F on O's site in a stack of monoclinic HfO2(010) between TiN(001) electrodes, 7.3 Å from the electrode's outer plane at interface 1, in the monoclinic HfO2, at a site bonded to 3 Hf, 9.4×10¹³ per cm²; r2SCAN (remark: one site in one model); charge state q(EF = EF,electrode) 1 e; change in the electrode's Bader electron count caused by the defect 0.43; Bader charge of the F atom -0.81 e; d_min of the F atom (bond to Hf) 2.15 Å